Simulation summary

| Formula | Space group | System | Theory | Remark | Result | observed |
|---|---|---|---|---|---|---|
| monoclinic CoGe | - | shear strain of +4.5% between the [010] and [100] directions | DFT-PBE | - | mean nearest-neighbor separation 2.373 Å; minimum first-shell distance around Co 2.343 Å; first-shell Co bond distance (max.) 2.767 Å | - |
| SrMgSeTe | R3m | - | DFT-PBE | - | lowest optical phonon frequency at Γ (imaginary shown as negative) 82.35 cm⁻¹ | - |
| LiMg2Pt | Fm-3m | under biaxial strain of +1% in the (001) plane | DFT-r2SCAN | without LO-TO splitting | highest Γ-point phonon frequency 368 cm⁻¹ | - |
| MgZn5S6 | Cm | external pressure of 2 GPa | DFT-PBE | - | first-shell Mg bond distance (max.) 2.428 Å; change in cell volume -2.796 % | - |
| SnZrWSe6 | P3m1 | external pressure of 4 GPa | WC | - | computed band-gap energy 0.00 eV | - |
| GaNbO4 | C2/m | - | SCAN | doubtful | hole effective mass m_h* harmonically averaged over directions 2.818 m0 | - |
| VSnS4 | - | nanosheet, biaxial strain ε_∥ = +2% | WC | - | workfunction 6.04 eV | - |
| monoclinic Cr3Se4 | C2/m | +2% [010] uniaxial strain, lateral dimensions fixed | DFT (LDA) | - | density of electronic states g(E) within roughly 0.2 eV on either side of the Fermi level 0.410 states/eV per atom; spin polarization near the Fermi level 27.34 %; largest single-site spin moment (m_max) 3.446 μB; strain energy 2.671 meV per atom; σ_uniaxial (tensile > 0) 2.414 GPa | unstrained Cr3Se4 (C2/m): ordered moment = 3 μB (for Cr, 4.2 K, Cr II site) |
| LuInAsCl | - | sheet | PET-MAD-S 1.6+D3(BJ) (machine-learned potential) | - | average two-dimensional elastic modulus E_2D 50.30 N/m | - |
| SbAlSe2Te | - | nanosheet | DFT-HSE06 | doubtful | electron affinity χ 4.07 eV | - |
| Ta2NbWS8 | P2/m | - | DFT-PBE | - | density of electronic states g(E) within roughly 0.4 eV on either side of the Fermi level 0.558 states/eV per atom | - |
| LiCu7O4 | C2/m | - | DFT-PBEsol | - | heat of formation -0.59 eV atom⁻¹ | - |